First-principles data

Nb on Zr's site next to Sr on Zr's site in monoclinic ZrO2 in P21/c (charge -2, spin 1/2, about C1 symmetry, nucleus: Nb with 7 O at 1.94 to 2.29 Å, part of the defect and with the most spin) was studied in DD-PBE0 on HSE06 geometries, where its local spin population from Voronoi analysis equals 0.738 electrons.

Within HSE06 on r²SCAN geometries, an O atom (bonded to 3 In at 2.08 to 2.16 Å) in a-InZnO (In:Zn = 1:2) (melt-quench model no. 5, without defects) (remark: such values missed their lab check; a learned potential made the glass) is found to have a C_Q (e²qQ/h) of ¹⁷O of 5.25 MHz.

wz-CdS (P6_3mc) with Ga substituting on 6.25% of the Cd sites, 1.2×10²¹ cm⁻³ (without spin-orbit coupling, r2SCAN+rVV10 cell size and shape kept as before doping, periodically spaced neutral dopants) was studied in TASK on r²SCAN geometries (remark: not checked against measurements), where its Fermi level position above the conduction band edge of the undoped host in the rigid-band approximation (RBA) at the same electron count equals 1.203 eV and its density of states at the Fermi energy for a rigid-band model of the pristine host with equal electron density equals 2.4e+21 per eV per cm³.

Within DD-r²SCAN, a S–Sn defect pair (S_Si–Sn_Si) in diamond cubic silicon (most favourable atomic arrangement for each defect charge) is found to have a P_min (q = +2, EF at VBM), lowest principal value of the elastic dipole tensor Pij (P > 0 for expansion) of 6.8 eV, a middle eigenvalue of the elastic dipole tensor, charge state +2, EF at the valence band maximum (positive for lattice expansion) of 7.1 eV and an elastic dipole tensor, max. principal value (q = +2, EF at VBM, > 0 for expansion) of 7.1 eV.

Within r²SCAN, Ge-doped Zn2SnO4 (P4122), 12.5% Ge_Zn, 3.1×10²¹ cm⁻³ (dopants: neutral and periodic, site neighbors: 4 O, lattice: undoped r2SCAN, site symmetry: 2, SOC: off) (remark: not checked against measurements; another form is close in energy, and other methods may prefer it) is found to have an energy of the lowest VBM-derived level in the doped crystal relative to the undoped VBM of -0.061 eV, a lowest-sublevel spectral weight of the split valence band edge Ev of 47 %, a dopant-induced energy shift of the second-lowest-lying state split from the valence-band edge of 0.017 eV and a spectral weight w of the second-lowest-lying state split from the VB edge of 43 %.

Within r²SCAN, an O atom (bonded to 1 In and 3 Zn; 2.90 Å from the defect) at an O vacancy (charge +2; the missing O was bonded to 1 In and 3 Zn; nearest metals Zn at 1.7 Å, Zn at 1.9 Å, Zn at 2.5 Å, In at 2.7 Å and Zn at 3.3 Å) in amorphous In-Zn oxide (In:Zn = 1:5) (remark: such values missed their lab check; a learned potential made the glass; includes a lasting rearrangement of the glass; the sign means little, as η is near 1) is found to have a C_Q (e²qQ/h) of ¹⁷O of 1.96 MHz and a η (EFG) of 0.90.

Within r²SCAN, an In atom (neighbours O at 2.11, 2.14, 2.20, 2.24 and 2.32 Å; H at 1.87 Å; nearest metal Ga at 3.02 Å; 1.87 Å from the defect) at an O vacancy with one H 2.5 Å away (charge 0; as H on metal; the missing O was bonded to 1 In and 3 Ga; the metals nearest to the vacant site are Ga at 1.8 Å, Ga at 2.0 Å, Ga at 2.3 Å, In at 2.6 Å and Ga at 3.2 Å) in a-InGaO (In:Ga = 1:2) (remark: a learned potential made the glass; this form is never the stable one in HSE06) is found to have a Ns↑ − Ns↓ in the atom's PAW sphere of -0.002 electrons, an α minus β p-electron population in the atom's PAW sphere of 0.000 electrons and a d-projected spin population within the atomic PAW sphere of 0.002 electrons.

RuO4-adsorbed hydroxylated wurtzite ZnO(0001) slab with 5.6 bridging OH/nm² (molecular adsorption, coverage 0.92 nm⁻²) was studied in r²SCAN+rVV10 (remark: not checked against measurements; the gap nearly closes, so it's sensitive to the cell and method; the slab has an unscreened polarization field; a bond of the surface opens), where its E_slab+ads − E_slab − E_ads,free equals -1.19 eV.

the product complex of the gas-phase protolysis Pt(CH3)3Cp + HCOOH → Pt(HCOO)(CH3)3 + CpH (singlet state) was studied in r²SCAN-D4//ωB97X-D3(BJ) (remark: not checked against measurements), where its relative enthalpy ΔH at 298 K (isolated reactants taken as zero) equals -39.3 kJ mol⁻¹.

gaseous HfCl4(NH3) (name: amminetetrachlorohafnium) was studied in binary-encounter-Bethe (BEB) theory on G0W0 levels//ωB97X-D3(BJ) (remark: not checked against measurements), where its maximum total electron-impact ionization cross section equals 20.9 Å² and its electron impact energy at maximum σ_ion equals 70 eV.

An In atom (with a share of the trapped electrons; neighbours O at 2.21, 2.26, 2.34 and 2.54 Å; nearest metal Ga at 3.19 Å; 1.75 Å from the defect) at an O vacancy (charge 0; the missing O was bonded to 1 In, 1 Ga and 1 Zn; nearest metals In at 1.8 Å, Ga at 2.5 Å, Zn at 2.6 Å, Zn at 2.7 Å and In at 3.3 Å) in amorphous In-Ga-Zn oxide (In:Ga:Zn = 3:2:1) was studied in r²SCAN (remark: a learned potential made the glass; it may ionize in a larger cell), where its change in atomic-sphere s occupancy Δns (same atom, with the defect minus without) equals 0.25.

CH3CH2OH on Ir(111) with 1.9 hfac nm⁻² preadsorbed (1.61 nm² cell, hfac: hexafluoroacetylacetonate) was studied in rev-vdW-DF2 (remark: this method missed its lab check on clean surfaces), where its chemisorption or physisorption energy (negative if bound) equals -1.10 eV.

Within r²SCAN+rVV10, the ligand transfer Cl* + Si(CH3)3(NMe2) → NMe2* + SiCl(CH3)3, which hands NMe2 to a top Hf atom (originally bonded to 4 O and 3 Cl) on chlorinated m-HfO2(-111) with 9.2 Cl/nm² (cell area 1.31 nm²) (remark: this method missed its lab check on barriers; a far lower form of the product probably exists; a higher saddle may lie on the way; includes the strain of a crowded layer) is found to have an Ea,rev (from the adsorbed products) of 1.23 eV.

Within r²SCAN, N on C's site with added H near the interface of nitrided SiO2 on the polar faces of 4H-SiC (depth 1.4 Å into 4H-SiC measured from interface 1, the (0001) Si face of 4H-SiC facing nitrided SiO2) (remark: one site in one model; its depth differs with its charge; this method missed its lab check) is found to have a bond length N-H (q = +2) of 1.037 angstrom, a harmonic wavenumber of the N-H stretching vibration for charge state +2 of 3167 cm⁻¹, an anharmonic N-H stretch LVM frequency, charge state +2 of 2950 cm⁻¹, a harmonic N-D bond-stretching wavenumber, charge state q = +2 of 2314 cm⁻¹ and a N-D stretch frequency including anharmonicity, defect charge +2 of 2199 cm⁻¹.

A Si atom (bonded to 3 O at 1.65 to 1.71 Å and 1 C at 1.84 Å; bonded to the added C; 3.0 Å into the amorphous SiO2 from the electrode's outer plane) at C on O's site (1.4 Å outside the electrode's outer plane) in a stack of amorphous SiO2 sandwiched between Mo(110) electrodes with 1.8 additional O atoms/nm² was studied in LAK ΔSCF on r²SCAN geometries (remark: atoms' shifts narrowly missed their lab check; one small model of the interface; the stack has a lower, rebuilt form; the frozen core made Si's shifts 12% too large in test molecules), where its Si 2p core-level shift (CLS) referenced to the same atom in the defect-free cell equals -0.94 eV.

Within RPBE on r²SCAN+rVV10 geometries, a metal-ferroelectric-metal stack of (111)-oriented Pca2_1 Hf0.5Zr0.5O2 and Rh(111) electrodes at zero bias (6 cation planes thick, ordered alloy, fcc Rh strained to fit the film, abrupt single-domain model, polarization counted from cubic fluorite, with 1/2 O added for each outermost cation at its top interface, at the top electrode) (remark: the same calculation in r2SCAN+rVV10 missed its lab check; includes any change in the interface's bonding) is found to have a Φn(P away from electrode) − Φn(P toward electrode) of -0.18 eV.

The reaction Si2H6(g) → SiH3* + SiH3* (dissociative adsorption; SiH3 goes to the P atom and SiH3 to the In atom) at the two atoms of one dimer (bare In and bare P) on clean InP(001)-(2×4) with surface heterodimers (surface supercell of 2.77 nm²) was studied in r²SCAN+rVV10 (remark: not checked against measurements), where its energy of the product at the best site found, relative to the separated reactants equals -1.15 eV.

AlI surface species on a Ni2Al3(10-11) slab with aluminum termination was studied in r²SCAN+rVV10//rev-vdW-DF2 (remark: the same calculation in rev-vdW-DF2 missed its lab check on binding energies), where its ΔG of adsorption at 200 °C and a pressure of 10 Pa, harmonic adsorbate model equals -1.48 eV, its ΔG of adsorption at 300 °C and a pressure of 10 Pa, harmonic adsorbate model equals -1.23 eV and its ΔG of adsorption at 400 °C and a pressure of 10 Pa, harmonic adsorbate model equals -0.99 eV.

Within LAK on r²SCAN geometries, a Ga atom (bonded to 4 O; 3.85 Å from the defect) at an O vacancy with one H 4.3 Å away (charge -1; as H on metal; the missing O was bonded to 2 In and 2 Zn; the metals nearest to the vacant site are In at 1.7 Å, Zn at 1.9 Å, Zn at 2.0 Å, Zn at 2.6 Å and Zn at 3.3 Å) in amorphous multicomponent oxide with In, Ga and Zn cations in a mole ratio of 1:1:2 (remark: such values missed their lab check; a learned potential made the glass; it may ionize in a larger cell; metals trap two of the electrons, and in HSE06 such forms are almost never as stable as charge +1; includes a lasting rearrangement of the glass) is found to have a quadrupole interaction constant C_Q of the ⁷¹Ga nucleus of 22.0 MHz.

Within HSE06 on r²SCAN geometries, a Zn atom (neighbours O at 1.86, 1.98, 2.05 and 2.12 Å; nearest metal Ga at 2.50 Å; 2.67 Å from the defect) at an O vacancy (charge +2; the missing O was bonded to 1 Ga and 2 Zn; nearest metals Zn at 2.0 Å, Zn at 2.7 Å, Ga at 2.7 Å, Zn at 2.8 Å and Zn at 3.0 Å) in a-GaZnO (Ga:Zn = 1:5) (remark: such values missed their lab check; a learned potential made the glass; includes a lasting rearrangement of the glass) is found to have a ⁶⁷Zn quadrupolar coupling constant C_Q of -33.6 MHz and a η (EFG) of 0.36.

Within PBEsol, CoAl (cobalt aluminide) in #221 (constant hydrostatic P = −2 GPa, tension ∥ [111], other σij relaxed, σ and ε referenced to the state under P alone) is found to have a σ_true at 30% tensile strain of 27.7 GPa.

Within r²SCAN, cleavage fracture on a (111) plane decorated with In_Cu substitutional defects in Cu (copper) in #225 (1 In per primitive in-plane unit cell (planar density 18.09 × 10¹⁴ cm⁻²), electrically neutral cell, fracture plane between layers originally 2.06 Å apart) is found to have a traction at a rigid opening displacement of 0.25 Å of 6.77 GPa, a traction at a rigid opening displacement of 0.38 Å of 7.33 GPa, a traction at a rigid opening displacement of 0.45 Å of 7.21 GPa, a traction at a rigid opening displacement of 0.65 Å of 6.33 GPa, a traction at a rigid opening displacement of 0.9 Å of 5.14 GPa and a traction at a rigid opening displacement of 1.4 Å of 3.76 GPa.

An In atom (with a share of the trapped electrons; neighbours O at 2.08, 2.17, 2.23 and 2.39 Å; nearest metal In at 2.96 Å; 3.98 Å from the defect) at an O vacancy holding one H (charge -1; as H on metal; the missing O was bonded to 4 Zn; nearest metals Zn at 1.8 Å, Zn at 1.9 Å, Zn at 2.1 Å, Zn at 2.1 Å and Ga at 3.5 Å) in amorphous In-Ga-Zn oxide (In:Ga:Zn = 5:1:6) was studied in r²SCAN (remark: not checked against measurements; a learned potential made the glass; it may ionize in a larger cell; metals trap two of the electrons, and in HSE06 such forms are almost never as stable as charge +1; without the cell's charged background, about 0.2 eV higher per unit of positive charge; with the core hole its sign may differ), where its initial-state In 1s binding energy relative to the average for indium in the defect-free film equals -0.19 eV and its In 1s binding energy shift in the initial-state approximation, relative to the same atom without the defect equals -0.09 eV.

a •Si≡O_3 centre near the Si(001)/SiO2 interface (model 2) (2.6 Å into the amorphous SiO2 from interface 1, total charge 0, reaction: Si-Cl + H2O → Si-OH + HCl) was studied in r²SCAN + transition-state theory with a kT/h prefactor (remark: one path at one site in one model; not checked against measurements), where its base-10 logarithm of the zero-point-corrected forward rate in s⁻¹ at 125 °C equals -1.3, its base-10 logarithm of the zero-point-corrected forward rate in s⁻¹ at 400 °C equals 4.7, its log10 of the reverse-reaction rate per second with zero-point vibrational energy correction, 125 °C equals -8.0 and its log10 of the reverse-reaction rate per second with zero-point vibrational energy correction, 400 °C equals 0.8.